Computed values

Fe2Sc2Ge3 (Cmcm) / DFT (r2SCAN) / net magnetic moment 0.71 μB/atom
GaTa2C MAX phase (P6_3/mmc), +2.25% uniaxial strain along [1-100] / DFT (r2SCAN) / lattice constant c 13.43 Å / density 12.84 g/cm³ / mean distance to the nearest neighbour 2.334 Å / shortest distance from C to its first shell of neighbours 2.178 Å / longest distance from C to its first shell of neighbours 2.197 Å / mean transverse strain -0.614 %; vs observed: unstrained GaTa2C (MAX phase, P63/mmc): a = 3.1, c = 13.57 Å; unstrained GaTa2C (P63/mmc): density 13.05 g/cm³ (theoretical density from lattice parameters)